Calculated properties

Task: estimate the r²SCAN with semicore states result for an In atom (bonded to 5 O at 2.09 to 2.18 Å) in reduced-density amorphous InGaZnO$_{4}$ (ρ = 4.75 g cm⁻³) (no defects, quench #6) (remark: such values missed their lab check, which had only other elements; a learned potential made the glass).
Answer: quadrupole coupling C_Q of ¹¹⁵In 138 MHz